{"compound": "amorphous SiO₂ with an OH coverage of 4.1 nm⁻²", "system": "etch step (*O)3Si(OH) + HCl(g) → (*O)2SiCl(OH) + *OH (HCl breaking the Si-O back bond), initial d(Si–O) = 1.60, 1.63, 1.64, 1.64 Å at one Si site, 1.45 nm² supercell", "method": "transition-state theory on r²SCAN+rVV10", "remark": "this method missed its lab check on barriers; one patch of a glass that a learned potential made; one site of one small amorphous model; the surface is metastable, as it has a lower form", "log10(rate/s⁻¹) per free site, from the gas at 1 Torr and 25 °C": -15.6, "log10(rate/s⁻¹) per free site, from the gas at 1 Torr and 250 °C": -7.9, "log10(rate/s⁻¹) per free site, from the gas at 1 Torr and 600 °C": -3.8, "log10 of the first-order rate constant in s⁻¹ for reaction of the adsorbed reactant at 25 °C": -11.6, "log10 of the first-order rate constant in s⁻¹ for reaction of the adsorbed reactant at 250 °C": -1.7, "log10 of the first-order rate constant in s⁻¹ for reaction of the adsorbed reactant at 600 °C": 3.6}